Calculated properties

Within r2SCAN+rVV10, with independent particles, Os$_4$GaGe$_3$ in R3 is found to have an optical constant k of the film at 193 nm of 2.48, a film n at 193 nm of 3.13 and an absorber thickness for OD = 3 at λ = 193 nm of 40 nm. Sb$_4$O$_4$BrF$_3$ in P$\bar{1}$ was studied in r2SCAN+rVV10 with the gap of HSE06, with independent particles, where its optical constant k of the film at 193 nm equals 1.14 and its film n at 193 nm equals 2.22. NbIr$_2$B$_2$ in Imm2 was studied in r2SCAN, with independent particles, where its optical constant k of the film at 193 nm equals 2.15, its film n at 193 nm equals 2.18 and its absorber thickness for OD = 3 at λ = 193 nm equals 49 nm. CuTiO$_3$ (copper(II) titanate) in Cc was studied in r2SCAN+U with the gap of HSE06, with independent particles, where its optical constant k of the film at 193 nm equals 1.13 and its film n at 193 nm equals 2.26. Within r2SCAN with the gap of HSE06, with independent particles, Ac$_2$Ti$_2$O$_7$ in Pnma is found to have an optical constant k of the film at 193 nm of 1.18 and a film n at 193 nm of 2.22. Hg$_4$As$_6$O$_{11}$ in C2/c was studied in r2SCAN+rVV10 with the gap of HSE06, with independent particles, where its optical constant k of the film at 193 nm equals 1.13 and its film n at 193 nm equals 2.04. Within r2SCAN+rVV10, with independent particles, IrPdIn$_2$ in P4/mmm is found to have an optical constant k of the film at 193 nm of 2.11, a film n at 193 nm of 2.15 and an absorber thickness for OD = 3 at λ = 193 nm of 50 nm. Within r2SCAN, with independent particles, Ta$_3$Bi in Pm$\bar{3}$n is found to have an optical constant k of the film at 193 nm of 2.29, a film n at 193 nm of 1.84 and an absorber thickness for OD = 3 at λ = 193 nm of 46 nm. ReOsB$_4$ in P$\bar{6}$m2 was studied in r2SCAN, with independent particles, where its optical constant k of the film at 193 nm equals 2.27, its film n at 193 nm equals 2.33 and its absorber thickness for OD = 3 at λ = 193 nm equals 46 nm. Ti2WB4 in Imm2 was studied in r2SCAN, with independent particles, where its optical constant k of the film at 193 nm equals 2.04, its film n at 193 nm equals 2.06 and its absorber thickness for OD = 3 at λ = 193 nm equals 52 nm. MgRhBi in F$\bar{4}$3m was studied in r2SCAN+rVV10, with independent particles, where its optical constant k of the film at 193 nm equals 2.06, its film n at 193 nm equals 2.13 and its absorber thickness for OD = 3 at λ = 193 nm equals 51 nm. Within r2SCAN, with independent particles, Mn$_2$Ni$_8$Ga$_3$Al$_2$Si in R3m is found to have an optical constant k of the film at 193 nm of 2.13, a film n at 193 nm of 2.05 and an absorber thickness for OD = 3 at λ = 193 nm of 49 nm. Within r2SCAN with the gap of HSE06, with independent particles, SrCa$_6$Pd$_3$O$_{12}$ in P1 is found to have an optical constant k of the film at 193 nm of 1.15 and a film n at 193 nm of 2.28. zinc blende silver(I) iodide was studied in r2SCAN+rVV10 with the gap of HSE06, with independent particles, where its optical constant k of the film at 193 nm equals 1.27 and its film n at 193 nm equals 2.81. WFeB in Pnma was studied in r2SCAN, with independent particles, where its optical constant k of the film at 193 nm equals 2.37, its film n at 193 nm equals 2.02 and its absorber thickness for OD = 3 at λ = 193 nm equals 44 nm. CdIn$_7$Ga$_2$ON$_9$ in P1 was studied in r2SCAN with the gap of HSE06, with independent particles, where its optical constant k of the film at 193 nm equals 1.18 and its film n at 193 nm equals 2.21. Nb$_2$Mn$_3$Ni in P6$_3$/mmc was studied in r2SCAN, with independent particles, where its optical constant k of the film at 193 nm equals 2.34, its film n at 193 nm equals 1.03 and its absorber thickness for OD = 3 at λ = 193 nm equals 48 nm. monoclinic Co$_4$Al$_{13}$ in C2/m was studied in r2SCAN, with independent particles, where its optical constant k of the film at 193 nm equals 2.64, its film n at 193 nm equals 0.99 and its absorber thickness for OD = 3 at λ = 193 nm equals 42 nm. Within r2SCAN with the gap of HSE06, with independent particles, Sr2NiH4 in Pnma is found to have an optical constant k of the film at 193 nm of 0.64 and a film n at 193 nm of 2.04. LaSiO in P$\bar{3}$m1 was studied in r2SCAN, with independent particles, where its optical constant k of the film at 193 nm equals 1.97, its film n at 193 nm equals 1.60 and its absorber thickness for OD = 3 at λ = 193 nm equals 55 nm. Within r2SCAN with the gap of HSE06, with independent particles, Na$_2$W$_2$O$_7$ (disodium ditungstate) in P2$_1$ is found to have an optical constant k of the film at 193 nm of 1.78 and a film n at 193 nm of 2.26. Within r2SCAN, with independent particles, Ir$_3$Ge$_2$Te in P2$_1$/c is found to have an optical constant k of the film at 193 nm of 2.37, a film n at 193 nm of 2.31 and an absorber thickness for OD = 3 at λ = 193 nm of 44 nm. Within r2SCAN with the gap of HSE06, with independent particles, Zn$_3$TiSn$_2$N$_6$ in Pmc2$_1$ is found to have an optical constant k of the film at 193 nm of 1.45 and a film n at 193 nm of 2.49. Within r2SCAN with the gap of HSE06, with independent particles, Cs$_4$PrDy$_2$BiSeS$_7$ in R3m is found to have an optical constant k of the film at 193 nm of 1.12 and a film n at 193 nm of 2.20.